DFT results

formula; space group; functional; mean atomic volume [Å³/atom]
W6Mn6C; Fd-3m, no. 227; GGA-PBE; 12.7